Simulation summary

Within PET-MAD-S 1.6 (machine-learned potential), AgCu₂Sn [Fm3̄m] (remark: without LO-TO splitting) is found to have a highest zone-center phonon of 154 cm-1.
GeO₈Sn₇ [Cm] was studied in hybrid DFT (HSE06), where its calculated band gap equals 2.06 eV.